First-principles data

According to MACE-MPA-0 (machine-learned potential), a fluorite-type Al2Cu(110) slab (8.1 Å thick film) has a surface energy of 1.14 J/m2.
According to PBEsol, an O4 Ti1 V1(010) slab (Cmmm) (13.0 Å thick film) has a surface energy of 0.40 J/m2.
According to CHGNet 0.3.0 (machine-learned potential), a zinc-blende InP(110) slab (F-43m) (10.5 Å thick film) has a surface energy of 0.20 J/m2. In experiments on it, the surface energy is 0.86 J/m² (single crystal, (110) face, indentation bend fracture).
At the SevenNet-0+D3(BJ) (machine-learned potential) level, an ordered Zr0.5Ti0.5O2(110) slab (C2/m) (10.9 Å thick film) shows a surface energy of 0.82 J/m2.
At the vdW-DF2 level, an In2 O3(001) slab (C2/m) (13.2 Å thick film) (remark: doubtful: it includes the strain energy of another functional's geometry) shows a surface energy of 0.81 J/m2.
According to PET-OMAD-S (machine-learned potential), a Ba1 Bi1 La1(010) slab (Imm2) (7.8 Å thick film) has a surface energy of 0.40 J/m2.
According to SevenNet-0 (machine-learned potential), an As1 B1 Ga2 Sb2(100) slab (Imm2) (7.9 Å thick film) has a surface energy of 0.30 J/m2.
At the r²SCAN level, the (010) surface of TiCoSi4 (Amm2) (5.2 Å film) (remark: doubtful: the cell's symmetry or starting geometry may have kept it from a lower structure) shows a surface energy of 1.42 J/m2.
At the optB88-vdW level, the (100) surface of tetragonal WSi2 (I4/mmm) (6.5 Å film) (remark: doubtful: it includes the strain energy of another functional's geometry) shows a surface energy of 2.79 J/m2.
At the PW91 level, a chalcopyrite AgGaS2(110) slab (4.1 Å thick film) (remark: doubtful: it includes the strain energy of another functional's geometry) shows a surface energy of 0.29 J/m2.
According to MACE-MPA-0 (machine-learned potential), the (11-20) surface of ZnHgSTe (R3m) (4.3 Å film) has a surface energy of 0.12 J/m2.
At the rigid-ion Morse (force field) level, a Mg1 O5 Zr2(001) slab (Cmcm) (10.4 Å thick film) shows a surface energy of 2.52 J/m2.